DFT results

Calculations on Co7NiSi16 (Fm-3m) with r2SCAN yield a volume of 12.5 Å³/atom.